DFT results

Formula  System  Functional  Shortest bond distance around H at the energetically preferred domain-wall site [Å]  Bader partial charge of the hydrogen atom at its most favorable site at the domain wall [e]  Minimum H bond length in the lower-energy domain [Å]  Bader charge of H in its preferred domain [e]
proton bound to O at the head-to-tail 90° domain wall on (011) in polar orthorhombic (Pca21) Hf0.5Zr0.5O2  a twin that exchanges b and c, by the operation (a,c,b), cations ordered in planes that alternate along a, charge +1, defect at (0.25, 0.75, 0.75) of the non-polar parent's cell, 3-fold O site, one defect per 75 Å² of wall  r²SCAN+rVV10  1.00  0.59  0.97  0.57